Crystal & System & Theory & Remark & Result \\
\hline
bare hexagonal La$_{2}$O$_{3}$(0001) & ordered monolayer of the alcohol C8H18O (R-OH → RO* + H*, R = octyl, H* on a surface anion), 2-molecule cell, 3.74 molecules/nm² & optB88-vdW on rev-vdW-DF2 geometries & this kind of calculation missed its lab check; such changes were mostly too negative; includes a rearrangement of the surface & work function change upon coating (vacuum level shift, no band bending) -1.31 eV \\
bare m-ZrO$_{2}$(-111) surface & ordered monolayer of the carboxylic acid C12H24O2 (R-COOH → RCOO* + H*, R = undecyl, H* on a surface anion), 1-molecule cell, 2.25 molecules/nm² & rev-vdW-DF2 & this kind of calculation missed its lab check; such changes were mostly too negative & work function change upon coating (vacuum level shift, no band bending) -1.15 eV \\
bare anatase TiO2(101) & ordered monolayer of the alcohol C8H18O (R-OH → RO* + H*, R = octyl, H* on a surface anion), 3.45 molecules per nm², 2 per cell & r²SCAN+rVV10 on rev-vdW-DF2 geometries & this kind of calculation missed its lab check; such changes were mostly too negative; protons moved, so the layer isn't quite the equation's product & work function change upon coating (vacuum level shift, no band bending) -1.84 eV \\
clean tantalum (110) surface & ordered monolayer of the carboxylic acid C12H25NO2 (R-COOH → RCOO* + ½ H2, R = 11-aminoundecyl), 1-molecule cell, 4.35 molecules/nm² & rev-vdW-DF2 & this kind of calculation missed its lab check; such changes were mostly too negative; a carboxylate has bent over, and binds through its carbon too & coating-induced work function change -2.38 eV \\